{"formula": "Ca-doped tetragonal (P42/nmc) Hf0.5Zr0.5O2 with Ca on 3.12% of cation sites and compensating vacancies on 1.56% of O sites", "case": "polar-phase (111) in-plane lattice, ε∥ = -2%, this phase in its lowest-energy epitaxial orientation, single quasirandom Zr16Hf15CaO63 supercell", "xc": "DFT-r2SCAN", "remark": "not checked against measurements; the tetragonal cell is distorted, and is tetragonal only on average", "computed band gap (counting any defect levels) [eV]": 4.4}
{"formula": "amorphous Si3N4 with 4.3×10¹⁴ cm⁻² NH2 and 4.3×10¹⁴ cm⁻² NH", "case": "reaction N-H* + SiMe(NMe2)3 → N-SiMe(NMe2)2* + HNMe2 (SiMe(NMe2)3 = tris(dimethylamino)(methyl)silane), slab cell with a surface area of 1.16 nm²", "xc": "r2SCAN+rVV10", "remark": "this method missed its lab check on barriers; its edge-sharing tetrahedra may be unusually reactive; one patch of a glass that a learned potential made; the slab has a lower form", "activation barrier (from the adsorbed state) [eV]": 1.56, "transition-state energy (relative to the separated reactants) [eV]": 0.75}
{"formula": "4H-carborundum", "case": "Fe substituting for Si, 4H polytype, charge -1, spin 5/2, on the hexagonal site of Si, about C3v symmetry, nucleus: C with 3 Si at 1.84 to 1.85 Å and 1 Fe at 2.01 Å, 2.01 Å from the atom with the most spin", "xc": "r2SCAN on HSE06 geometries", "remark": "in a test radical the isotropic part was over 25% off the all-electron value", "isotropic ¹³C hyperfine coupling a [MHz]": 6.34, "axial ¹³C hyperfine coupling b (A∥ = a + 2b) [MHz]": 2.67}
{"formula": "NH2 adsorbed on the (111) face of rhodium with an existing adlayer of 1.9 EtCp/nm²", "case": "lateral cell area: 1.57 nm²", "xc": "rev-vdW-DF2", "remark": "this method missed its lab check on clean surfaces; the clean surface's cell may differ in width", "change in adsorption energy from the clean surface (positive if weaker) [eV]": 0.25}